Simulation summary

Calculations on Cd substituting for Sc in ScTa2Al4 (I4/mmm) (1 in 4) with PET-MAD-S 1.6 (machine-learned potential) yield a substitution energy of 2.60 eV.